Calculated properties

According to r²SCAN, B bound to the Si vacancy in titanium disilicide in Fddd (B next to 3 Si and 3 Ti) has a lowest of the three local vibrational mode energies of B (host atoms fixed) of 41 meV, a B vibrational energy ħω (middle of three modes, frozen host lattice) of 57 meV and a highest vibrational mode energy ħω of B (host atoms fixed) of 78 meV.